[HSE06 hybrid DFT] (110)-oriented Pt4Pd5Zn surface in Pmmm, no. 47, 6.7 Å thick: calculated band gap Eg = 0.0 eV
[HISS] (110)-oriented FeCoPt4Ni4 surface in P4mm, no. 99, 3.8 Å thick (remark: doubtful: it includes the strain energy of another functional's geometry): surface energy = 1.9 J/m2
[TM] TaCr3Al2C2 in P3m1, no. 156, neutral O at an interstitial site, 32-site supercell (remark: doubtful: the average over energy may be far from the value at the Fermi level itself, and can even change the other way): D(E) averaged from about 0.4 eV below to about 0.4 eV above EF = 0.698 states/eV per atom
[PET-OMat-S (machine-learned potential)] PtCu2 in P-3m1: cell volume per atom = 13 A^3/atom